Computed values

Crystal & Symmetry & Functional & Result \\
\hline
Ba$_2$NiCoO$_5$ & No. 109 & r²SCAN & largest atom-resolved magnetic moment 1.84 μB; saturation magnetisation μ_0M_s 0.00 T; ferromagnetic stabilization energy relative to the lowest competing magnetic order -1 meV per magnetic atom \\
CsAgCl2 & P4/mmm & r²SCAN & crystal density 3.27 g/cc \\